First-principles data

Q: What does HISS give for an O vacancy with 2 N in place of 2 O beside it near the interface of amorphous La2O3 on amorphous SiO2 (0.5 Å into the amorphous La2O3 from interface 1) (remark: one site in one model; involves a charge at which the stack's own anions bond to each other; the same calculation in HSE06 missed its lab check)?
A: The ε(+3/+2) − E_VBM, a-La2O3 is 0.43 eV and the ε(+2/0) − E_VBM, a-La2O3 is 1.78 eV.